Simulation summary

1. Zr-Mn compound ZrMn2 (No. 194): r²SCAN total magnetic moment per atom 0.00 μB per atom
2. calcium molybdenum oxide (Ca3MoO6) (No. 148): r²SCAN shear modulus G 52 GPa, Young's modulus of elasticity 135 GPa
3. MnNi4 (I4/m): r²SCAN max. atomic moment 3.56 Bohr magnetons, saturation magnetization 1.36 T, magnitude of the spin polarisation P at the Fermi energy 58 %, energy advantage of parallel spin alignment over the best alternative arrangement 56.6 meV per magnetic atom; vs experiment: Ni0.8Mn0.2 (alloy): ordered moment 0.98 μB (for Mn, 96 K, in 20 kOe field, neutron diffuse scattering), saturation moment per atom 0.43 μB (96 K, at elevated temperature, not extrapolated to 0 K, magnetization)
4. silver bismuth telluride (Ag3BiTe3) (No. 148): r2SCAN+rVV10 bulk modulus 39 GPa
5. indium telluride (In3Te2) (No. 166): r²SCAN total magnetic moment per atom 0.00 μB per atom
6. europium germanide (EuGe3) (No. 194): r²SCAN cell volume per atom 21.7 A^3/atom
7. Gd-Ni-Ga compound Gd3Ni6Ga2 (No. 229): r²SCAN formation energy per atom -0.48 eV atom⁻¹
8. Zr-Co compound Zr2Co17 (No. 166): r²SCAN shear modulus G 81 GPa, Young's modulus of elasticity 212 GPa